At the ωB97M-V/C-PCM//B3LYP-D4 level, the breaking of the Al-O bond in [Al(OH)₃-OSi(OH)₃]⁻ (a model cluster for aluminum silicate) by HCl in aqueous solution (3 additional explicit water molecules, 1 M preassociated etchant, incoming ligand binds to the metal first) (remark: this method missed its lab check; includes the metal's uptake of water; the metal may hold too few waters; forms with a further bridge, which can be much lower, were left out) shows a relative Gibbs energy of the pre-reactive complex (25 °C, separated reactants as zero) of -48.2 kJ mol⁻¹, a ΔG‡(TS1) vs. separated reactants (Al–Cl formation + H transfer, 25 °C) of -3.0 kJ mol⁻¹, a Gibbs free energy change from the separated reactants to the bond-intact intermediate bearing a new non-water ligand on the metal center at 25 °C of -17.1 kJ mol⁻¹, a free energy of the second transition state (Al–O bond breaking) relative to the isolated reactants at 25 °C of -2.5 kJ mol⁻¹ and a Gibbs energy ΔG of the post-reactive complex relative to the reactants at infinite separation (25 °C) of -12.5 kJ mol⁻¹.

According to ωB97M-V/C-PCM//B3LYP-D4, Si–F bond cleavage in Si(OH)₃-F by H₃PO₄ in aqueous solution (3 extra explicit H2O, [etchant] = 1 M, associative pathway) (remark: this method missed its lab check) has a relative Gibbs energy of the pre-reactive complex (25 °C, separated reactants as zero) of 7.0 kJ mol⁻¹, a ΔG of TS1 for Si-O bond formation at 25 °C with respect to the separate reactants of 26.8 kJ mol⁻¹, a ΔG(INT) vs. separated reactants (adduct, 25 °C) of 25.8 kJ mol⁻¹, a Gibbs free energy of TS2 (Si–F bond cleavage with H transfer) relative to the separated reactants at 25 °C of 71.1 kJ mol⁻¹ and a Gibbs energy ΔG of the post-reactive complex relative to the reactants at infinite separation (25 °C) of 35.5 kJ mol⁻¹.

According to ωB97M-V/C-PCM//B3LYP-D4, the aqueous cleavage of the Si-N bond of Si(NH2)3-NHSi(CH3)3 (a cluster model of SiCN) by HF (3 further explicit waters, etchant at 1 mol/L, associative path) (remark: this method missed its lab check) has a relative Gibbs energy of the pre-reactive complex (25 °C, separated reactants as zero) of 9.3 kJ mol⁻¹, a ΔG of TS1 for Si-F bond formation at 25 °C with respect to the separate reactants of 21.6 kJ mol⁻¹, a free-energy difference at 25 °C (first intermediate, an adduct, minus separated reactants) of -36.3 kJ mol⁻¹, a Gibbs free energy change from the separated reactants to the second intermediate, an adduct, at 25 °C of 10.8 kJ mol⁻¹, a TS3 free energy referenced to the free reactants (H transfer, 25 °C) of 15.6 kJ mol⁻¹ and a G(INT3, adduct) − G(separated reactants) at 25 °C of -1.1 kJ mol⁻¹.

At the LC-ωPBE-D3(BJ)/SMD//B3LYP-D4 level, aqueous-phase Si-O bond scission by H₃PO₄ in the SiGe oxide model cluster Si(OH)₃-OGe(OH)₃ (3 extra explicit H2O, [etchant] = 1 M, associative pathway) (remark: this method missed its lab check) shows a relative Gibbs energy of the pre-reactive complex (25 °C, separated reactants as zero) of 14.8 kJ mol⁻¹, a ΔG of TS1 for Si-O bond formation at 25 °C with respect to the separate reactants of 63.8 kJ mol⁻¹, a ΔG(INT) vs. separated reactants (adduct, 25 °C) of 45.0 kJ mol⁻¹, a Gibbs free energy of TS2 (Si–O bond cleavage with H transfer) relative to the separated reactants at 25 °C of 56.3 kJ mol⁻¹ and a Gibbs energy ΔG of the post-reactive complex relative to the reactants at infinite separation (25 °C) of 17.1 kJ mol⁻¹.

At the r²SCAN-D4/SMD//B3LYP-D4 level, the aqueous cleavage of the Si-N bond of Si(SiH3)(NH2)2-NHSiH3 (a cluster model of silicon-rich nitride) by H3PO4 (3 further explicit waters, etchant at 1 mol/L, associative path) (remark: this method missed its lab check) shows a relative Gibbs energy of the pre-reactive complex (25 °C, separated reactants as zero) of -9.7 kJ mol⁻¹, a free-energy difference at 25 °C (first intermediate, an adduct, minus separated reactants) of -65.8 kJ mol⁻¹, a Gibbs energy ΔG at 25 °C of transition state 2 (2 hydrogen transfers) referenced to infinitely separated reactants of -34.9 kJ mol⁻¹, a Gibbs free energy change from the separated reactants to the second intermediate, an adduct, at 25 °C of -40.0 kJ mol⁻¹, a G(TS3, 3 H transfers) − ΣG(isolated reactants) at 25 °C of -7.1 kJ mol⁻¹ and a G(INT3, adduct) − G(separated reactants) at 25 °C of -42.9 kJ mol⁻¹.

According to ωB97M-V/C-PCM//B3LYP-D4, the aqueous-phase reaction in which the HO₂⁻ anion oxidizes the Si-H bond of a Si(SiH₃)₂(OH)-H cluster used to model silicon (stepwise oxidation mechanism, 3 additional explicit waters, etchant concentration 1 mol/L) (remark: this method missed its lab check) has a relative Gibbs energy of the pre-reactive complex (25 °C, separated reactants as zero) of -18.0 kJ mol⁻¹, a ΔG of TS1 for Si-O bond formation at 25 °C with respect to the separate reactants of 7.8 kJ mol⁻¹, a ΔG(INT) vs. separated reactants (adduct, 25 °C) of -6.6 kJ mol⁻¹, a Gibbs free energy change from the separate reactants to transition state 2 (O–H bond formation, Si–H and O–O bond rupture, H transfer) at 25 °C of 40.6 kJ mol⁻¹ and a Gibbs energy ΔG of the post-reactive complex relative to the reactants at infinite separation (25 °C) of -449.3 kJ mol⁻¹.

According to LC-ωPBE-D3(BJ)/SMD//B3LYP-D4, the aqueous cleavage of the Si-N bond of Si(NH2)2F-NHSiH3 (a cluster model of silicon nitride) by NH2OH (by its O) (3 extra explicit H2O, [etchant] = 1 M, associative pathway) (remark: this method missed its lab check) has a relative Gibbs energy of the pre-reactive complex (25 °C, separated reactants as zero) of 23.5 kJ mol⁻¹, a ΔG of TS1 for Si-O bond formation at 25 °C with respect to the separate reactants of 44.0 kJ mol⁻¹, a free-energy difference at 25 °C (first intermediate, an adduct, minus separated reactants) of 29.7 kJ mol⁻¹, a ΔG(separated reactants → TS2) at 25 °C (H transfer) of 29.1 kJ mol⁻¹, a Gibbs free energy change from the separated reactants to the second intermediate, an adduct, at 25 °C of 25.9 kJ mol⁻¹ and a G(INT3, adduct) − G(separated reactants) at 25 °C of -23.0 kJ mol⁻¹.

At the ωB97M-V/C-PCM//B3LYP-D4 level, the GeF₃-H + CH3CO3H reaction (Ge–H oxidation, aqueous) (stepwise oxidation mechanism, 3 additional explicit waters, etchant concentration 1 mol/L) (remark: this method missed its lab check) shows a relative Gibbs energy of the pre-reactive complex (25 °C, separated reactants as zero) of 53.6 kJ mol⁻¹, a free-energy difference at 25 °C (first intermediate, an adduct, minus separated reactants) of 10.6 kJ mol⁻¹, a Gibbs energy of the Ge–O bond-forming transition state (TS2) at 25 °C measured from the reactants at infinite separation of 29.1 kJ mol⁻¹, a Gibbs free energy change from the separated reactants to the second intermediate, an adduct, at 25 °C of 19.8 kJ mol⁻¹ and a Gibbs energy ΔG of the post-reactive complex relative to the reactants at infinite separation (25 °C) of -387.2 kJ mol⁻¹.

At the ωB97M-V/SMD//B3LYP-D4 level, Si–Ge bond cleavage in Si(GeH₃)(OH)₂-GeH₃ (a cluster model of SiGe) by NH₂O⁻ in aqueous solution (3 extra explicit H2O, [etchant] = 1 M, associative pathway) (remark: this method missed its lab check) shows a relative Gibbs energy of the pre-reactive complex (25 °C, separated reactants as zero) of -27.2 kJ mol⁻¹, a ΔG‡(TS1) vs. separated reactants (Si–O formation + H transfer, 25 °C) of 10.8 kJ mol⁻¹, a free-energy difference at 25 °C (first intermediate, an adduct, minus separated reactants) of -17.6 kJ mol⁻¹, a free energy of the second transition state (Si–Ge bond breaking) relative to the isolated reactants at 25 °C of -11.6 kJ mol⁻¹, a Gibbs free energy of the second intermediate (bond cleaved, new group on the central atom) relative to the separated reactants at 25 °C of -41.4 kJ mol⁻¹ and a TS3 free energy referenced to the free reactants (H transfer, 25 °C) of -27.6 kJ mol⁻¹.

According to ωB97M-V/SMD//B3LYP-D4, aqueous-phase silicon–oxygen bond cleavage by F⁻ in hydrogen silsesquioxane modeled as the SiH₂(OH)–OSiH₃ cluster (3 extra explicit H2O, [etchant] = 1 M, associative pathway) (remark: this method missed its lab check) has a relative Gibbs energy of the pre-reactive complex (25 °C, separated reactants as zero) of 24.7 kJ mol⁻¹, a ΔG of TS1 for Si-F bond formation at 25 °C with respect to the separate reactants of 44.4 kJ mol⁻¹, a ΔG(INT) vs. separated reactants (adduct, 25 °C) of 21.6 kJ mol⁻¹ and a Gibbs energy ΔG of the post-reactive complex relative to the reactants at infinite separation (25 °C) of 37.6 kJ mol⁻¹.

At the r²SCAN-D4/SMD//B3LYP-D4 level, the aqueous cleavage of the Si-Ge bond of SiH2(GeH3)-GeH3 (a cluster model of SiGe) by water (3 further explicit waters, in pure water, associative path) (remark: this method missed its lab check) shows a relative Gibbs energy of the pre-reactive complex (25 °C, separated reactants as zero) of 19.1 kJ mol⁻¹, a free-energy difference at 25 °C (first intermediate, an adduct, minus separated reactants) of 99.5 kJ mol⁻¹, a free energy of the second transition state (Si–Ge bond breaking) relative to the isolated reactants at 25 °C of 108.4 kJ mol⁻¹, a Gibbs free energy of the second intermediate (bond cleaved, new group on the central atom) relative to the separated reactants at 25 °C of 91.2 kJ mol⁻¹, a G(TS3, 2 H transfers) − ΣG(isolated reactants) at 25 °C of 81.4 kJ mol⁻¹ and a Gibbs energy ΔG of the post-reactive complex relative to the reactants at infinite separation (25 °C) of -31.0 kJ mol⁻¹.

According to ωB97M-V/SMD//B3LYP-D4, the aqueous cleavage of the Si-N bond of Si(NHSiH3)2(OH)-NHSiH3 (a cluster model of silicon nitride) by OH⁻ with N(CH3)4⁺ (3 further explicit waters, etchant at 1 mol/L, its parts already together, associative path) (remark: this method missed its lab check) has a relative Gibbs energy of the pre-reactive complex (25 °C, separated reactants as zero) of -16.4 kJ mol⁻¹, a ΔG of TS1 for Si-O bond formation at 25 °C with respect to the separate reactants of 39.8 kJ mol⁻¹, a free-energy difference at 25 °C (first intermediate, an adduct, minus separated reactants) of 12.4 kJ mol⁻¹, a ΔG(separated reactants → TS2) at 25 °C (H transfer) of 44.3 kJ mol⁻¹, a Gibbs free energy change from the separated reactants to the second intermediate, an adduct, at 25 °C of 38.8 kJ mol⁻¹ and a Gibbs energy ΔG of the post-reactive complex relative to the reactants at infinite separation (25 °C) of -40.9 kJ mol⁻¹.

At the r²SCAN-D4/SMD//B3LYP-D4 level, the reaction in water of the OH⁻ anion with the silicon nitride model compound Si(NHSiH₃)₂(OH)-NHSiH₃ to break the Si–N bond (3 extra explicit H2O, [etchant] = 1 M, associative pathway) (remark: this method missed its lab check) shows a relative Gibbs energy of the pre-reactive complex (25 °C, separated reactants as zero) of -13.0 kJ mol⁻¹, a ΔG of TS1 for Si-O bond formation at 25 °C with respect to the separate reactants of 42.9 kJ mol⁻¹, a free-energy difference at 25 °C (first intermediate, an adduct, minus separated reactants) of 19.6 kJ mol⁻¹, a ΔG(separated reactants → TS2) at 25 °C (H transfer) of 39.6 kJ mol⁻¹, a Gibbs free energy change from the separated reactants to the second intermediate, an adduct, at 25 °C of 42.5 kJ mol⁻¹ and a Gibbs energy ΔG of the post-reactive complex relative to the reactants at infinite separation (25 °C) of -43.2 kJ mol⁻¹.

At the LC-ωPBE-D3(BJ)/SMD//B3LYP-D4 level, In–N bond cleavage in In(OH)F(H₂O)-NHIn(OH)₂(H₂O) (a cluster model of InN) by HF₂⁻ in aqueous solution (1 M etchant, 3 more waters treated explicitly, bond from the metal to the incoming group forms first) (remark: this method missed its lab check; includes the metal's uptake of water; the metal may hold too few waters; forms with a further bridge, which can be much lower, were left out) shows a relative Gibbs energy of the pre-reactive complex (25 °C, separated reactants as zero) of -33.8 kJ mol⁻¹, a ΔG of TS1 for In-F bond formation at 25 °C with respect to the separate reactants of -9.9 kJ mol⁻¹, a ΔG for forming the first intermediate, with the bond unbroken and a new non-water ligand on the metal, from the separate reactants at 25 °C of -53.6 kJ mol⁻¹, a Gibbs energy of the In–F bond-forming transition state (TS2) at 25 °C measured from the reactants at infinite separation of -24.8 kJ mol⁻¹, a free energy of intermediate 2, with the bond unbroken and a new non-aqua ligand on the metal centre, relative to the isolated reactants at 25 °C of -60.7 kJ mol⁻¹ and a Gibbs free energy change from the isolated reactants to transition state 3 (indium–nitrogen bond scission) at 25 °C of 12.9 kJ mol⁻¹.

According to ωB97M-V/C-PCM//B3LYP-D4, the aqueous cleavage of the B-O bond of [B(OH)3-OSiH3]⁻ (a cluster model of borosilicate glass) by HF with H3O⁺ (3 further explicit waters, etchant at 1 mol/L, its parts already together, dissociative path) (remark: this method missed its lab check) has a relative Gibbs energy of the pre-reactive complex (25 °C, separated reactants as zero) of -60.8 kJ mol⁻¹, a Gibbs energy of the first transition state relative to the separated reactants (B-O breaks, 25 °C) of -31.5 kJ/mol, a Gibbs free energy of the intermediate (bond cleaved, nothing in its place) relative to the separated reactants at 25 °C of -80.7 kJ mol⁻¹, a ΔG(separated reactants → TS2) for B–F bond formation with transfer of H at 25 °C of -43.2 kJ mol⁻¹ and a Gibbs energy ΔG of the post-reactive complex relative to the reactants at infinite separation (25 °C) of -76.6 kJ mol⁻¹.

According to PBE0-D3(BJ)/SMD//B3LYP-D4, the aqueous cleavage of the Zn-O bond of Zn(OH)(H2O)2-OIn(OH)2(H2O) (a cluster model of an oxide of In, Ga, Zn or Sn, such as IGZO or ITO) by oxalic acid (1 M etchant, 3 more waters treated explicitly, bond from the metal to the incoming group forms first) (remark: this method missed its lab check; includes the metal's uptake of water; the metal may hold too few waters; forms with a further bridge, which can be much lower, were left out) has a relative Gibbs energy of the pre-reactive complex (25 °C, separated reactants as zero) of -59.2 kJ mol⁻¹, a ΔG of TS1 for Zn-O bond formation at 25 °C with respect to the separate reactants of -52.7 kJ mol⁻¹, a ΔG for forming the first intermediate, with the bond unbroken and a new non-water ligand on the metal, from the separate reactants at 25 °C of -68.8 kJ mol⁻¹, a free energy of intermediate 2, with the bond unbroken and a new non-aqua ligand on the metal centre, relative to the isolated reactants at 25 °C of -97.2 kJ mol⁻¹ and a Gibbs energy ΔG of the post-reactive complex relative to the reactants at infinite separation (25 °C) of -73.7 kJ mol⁻¹.